Formula; Case; Theory; Remark; E_vac − E_VBM [eV]
HfSn2S5Se; 2D sheet; r2SCAN; doubtful; 6.67